1. amorphous SiO₂/predominantly crystalline HfO₂ with an oxide layer of bismuth at 10.9×10¹⁴ cations/cm²: DFT (r2SCAN) (remark: a learned potential made the glass; this method failed its lab check) threshold-voltage change (ΔVTH) -0.987 V, increase in total thickness (Δd) 4.644 Å, excess energy per cation over the crystalline oxide -0.235 eV
2. ditungsten boride (211)/neodymium disulfide (100) interface: r²SCAN+rVV10 with HSE06 band edges (remark: this method failed a lab check: a barrier's change between two metals on one substrate; 4f levels left out) Schottky barrier to the conduction band -0.35 eV, Schottky barrier to the valence band 1.37 eV
3. dimolybdenum boride (101)/ditellurium pentoxide (001) interface: r²SCAN+rVV10 with HSE06 band edges (remark: this method failed a lab check: a barrier's change between two metals on one substrate) Schottky barrier to the conduction band 0.69 eV, Schottky barrier to the valence band 2.65 eV
4. CuPd(110)/magnesium oxide (001) (rock salt structure) interface: r²SCAN+rVV10 equilibrium interfacial distance d0 2.47 Å
5. YNi₂(100)/calcium sulfide (100) interface: r²SCAN+rVV10 with HSE06 band edges (remark: this method failed a lab check: a barrier's change between two metals on one substrate) Schottky barrier to the conduction band 0.43 eV, Schottky barrier to the valence band 2.96 eV
6. Pt3Sn on Si(110): r²SCAN with HSE06 band edges (remark: this method failed its lab check) Schottky barrier to the conduction band 0.70 eV, Schottky barrier to the valence band 0.42 eV
7. InₓGa₁₋ₓP (x = 0.125)/Al₀.₂₅Ga₀.₇₅As₀.₀₆₂₅P₀.₉₃₇₅ heterostructure on GaP(001): HSE06 + SOC conduction band offset Ec(Al₀.₂₅Ga₀.₇₅As₀.₀₆₂₅P₀.₉₃₇₅) − Ec(In₀.₁₂₅Ga₀.₈₇₅P) -0.102 eV, valence band offset Ev(In₀.₁₂₅Ga₀.₈₇₅P) − Ev(Al₀.₂₅Ga₀.₇₅As₀.₀₆₂₅P₀.₉₃₇₅) 0.157 eV, calculated energy gap of In₀.₁₂₅Ga₀.₈₇₅P 2.106 eV, calculated energy gap of Al₀.₂₅Ga₀.₇₅As₀.₀₆₂₅P₀.₉₃₇₅ 2.161 eV
8. aluminum phosphide/GaAs₁₋ₓPₓ (x = 0.9375) heterostructure on AlP(001): HSE06 + SOC conduction band offset Ec(GaAs₀.₀₆₂₅P₀.₉₃₇₅) − Ec(AlP) 0.565 eV, valence band offset Ev(AlP) − Ev(GaAs₀.₀₆₂₅P₀.₉₃₇₅) -0.666 eV, calculated energy gap of AlP 2.250 eV, calculated energy gap of GaAs₀.₀₆₂₅P₀.₉₃₇₅ 2.148 eV
9. aluminum fluoride (011̄2) on hexagonal gallium nitride (101̄0): r²SCAN+rVV10 with HSE06 band edges valence band offset Ev(AlF₃) − Ev(GaN) -5.28 eV, conduction band offset Ec(AlF₃) − Ec(GaN) 2.27 eV
10. lanthanum tristannide (110)/vanadium phosphide (101̄0) stack: r²SCAN+rVV10 interfacial work of separation 1.57 J/m2, smallest cross-interface atomic separation 2.69 Å, Φ(LaSn₃) − Φ(VP) -0.80 eV
11. silver on an a-Al₂O₃ substrate: DFT (r2SCAN) (remark: a learned potential made the glass; this method failed a lab check: effective work function on HfO₂) effective metal work function 4.103 eV
12. cubic zinc sulfide (110) on zinc telluride (110): r²SCAN+rVV10 with HSE06 band edges valence band offset Ev(ZnS) − Ev(ZnTe) -1.38 eV, conduction band offset Ec(ZnS) − Ec(ZnTe) -0.01 eV